Calculated properties

TiMoC in I41md by PBEsol → phonon-limited resistivity at 300 K 74.0 μΩ cm
K4HBr3 in Pm-3m by PBEsol → shear modulus (Hill average) 8.40 GPa, Young's modulus (Hill average) 21.30 GPa, highest zone-centre vibration of the computed cell 296.1 cm⁻¹, Poisson's ratio (Hill average) 0.267, longitudinal speed of sound in a polycrystal 3.277 km/s, transverse speed of sound in a polycrystal 1.848 km/s